DFT results

Crystal, System, Functional, Remark, Result
gas-phase dissociation Si(OtBu)2 → Si(OtBu) + OtBu, -, ωB97M-V//ωB97X-D3(BJ), not checked against measurements, BDE(0 K) 4.86 eV
gas-phase reaction AlMe2(SiMe3) → AlMe2 + SiMe3, -, r2SCAN-D4//PBE0-D3(BJ), not checked against measurements, "bond dissociation enthalpy, ΔH_298 260.7 kJ mol⁻¹"
"freestanding (111)-oriented ZrO2 thin film 5 cation layers thick, cut from the ferroelectric orthorhombic Pca2_1 phase", "spontaneous polarization along c, positive termination takes up 2 OH⁻ and negative termination 2 H⁺, both per 46 Å²", LDA on r2SCAN+rVV10 geometries, not checked against measurements; includes the effect of the field from its faces' net charge, "slab energy in excess of the bulk crystal and free H2O at 0 K, divided by the total area of both surfaces 0.764 J/m^2; E_rel w.r.t. monoclinic P21/c bulk and H2O(g) at 0 K 258.2 meV per cation; energy of reaction of the pristine film with H2O, per charge pair formed on its faces (negative if exothermic) -2.200 eV"
YF3(010), "top Y atom (originally bonded to 8 F) carrying 3 OCH3 (the surface has 3 F fewer), 1.66 nm² supercell", r2SCAN+rVV10, a state may be metastable, "QTAIM charge of the Y atom 2.37 e; total Bader charge of the ligands -2.21 e; displacement of the Y atom away from the surface 0.04 Å; shortest Y-surface bond distance, d_min 2.27 Å; number of remaining Y–surface bonds 5"
gas-phase reaction [La(SH)3]2 → 2 La(SH)3, -, a collision-limit estimate on CCSD(T)//PBE0-D3(BJ), not checked against measurements, log10 of an upper bound on the high-pressure rate constant in s⁻¹ at 200 °C -11.1; log10 of an upper bound on the high-pressure rate constant in s⁻¹ at 300 °C -5.7; log10 of an upper bound on the high-pressure rate constant in s⁻¹ at 400 °C -1.9
the gas-phase reaction Si(OCH3)3(CH2CH2CH3) + SiF(OH)(OSiH3)2 → Si(OCH3)2(CH2CH2CH3)(OSiF(OSiH3)2) + CH3OH, second reactant: a molecular model of a silanol beside a fluoride; surface modeled: silica, PW6B95-D3(BJ)//ωB97X-D3(BJ), not checked against measurements, "Δ‡H at 298 K (singlet PES, referenced to separated reactants) 45.1 kJ mol⁻¹"
"In-Ga-Zn oxide (amorphous, 4:1:1 metal atomic ratio)", "O atom (of a hydroxyl; neighbours In at 2.16 Å (which has 5 O), In at 2.18 Å (5 O); H at 0.982 Å; 0.98 Å from the defect) at an O vacancy holding two H (charge +2; as one H on metal and a hydroxyl; the missing O was bonded to 3 In and 1 Ga; nearest metals In at 2.2 Å, In at 2.2 Å, In at 2.3 Å, Ga at 2.4 Å and In at 3.1 Å)", HSE06 on r2SCAN geometries, "such values missed their lab check; a learned potential made the glass; the sign means little, as η is near 1", NQCC C_Q for ¹⁷O 5.73 MHz; quadrupole asymmetry parameter η 0.81
hcp Ru(0001) / 7.1 O atoms per nm² / fcc Rh(111) junction, "listed bottom to top, strain ≤ 0.3%, close-packed rows parallel", PBEsol + Landauer transport, the same calculation in r2SCAN missed its lab check on sharp joins of pure metals; an idealized interface, area-specific resistance 0.608 fΩ m²; mean electron reflectance for upward incidence from the lower Ru 48.1 %; mean electron reflectivity seen from the upper Rh 59.3 %; ballistic Landauer conductance per unit area 0.8839 ×10¹⁵ S/m²
"In-Ga-Zn oxide (amorphous, 1:4:1 metal atomic ratio)", "Ga atom (bonded to 5 O; 2.73 Å from the defect) at interstitial H (charge +1; as a hydroxyl; nearest metals Ga at 2.5 Å, Ga at 2.5 Å, Ga at 2.7 Å, Ga at 2.7 Å and Ga at 2.8 Å)", LAK on r2SCAN geometries, such values missed their lab check; a learned potential made the glass, quadrupole interaction constant C_Q of the ⁷¹Ga nucleus 11.8 MHz
bare wurtzite ZnO(10-10), "reaction Zn* + TaF5(g) → [1 Ta in Zn's place, with 3 F adsorbed]* + ZnF2(g) at a top Zn atom (originally bonded to 3 O), 1.34 nm² cell", r2SCAN+rVV10, not checked against measurements, conversion reaction energy -0.35 eV
the reaction HCHO* → CH2* + O* on Si-terminated tetragonal MoSi2(112), -, optB88-vdW//rev-vdW-DF2, not checked against measurements, "reaction energy E_rxn, non-interacting separate adsorbates -0.87 eV"
"(Mg, Hf)-codoped w-AlN with Mg on 8.33% and Hf on 8.33% of cation sites", "(0001) film, in-plane biaxial strain +3%, a single quasi-random Al40Mg4Hf4N48 configuration", r2SCAN+rVV10, not checked against measurements, a-axis lattice constant 3.266 Å; c-axis lattice constant 4.869 Å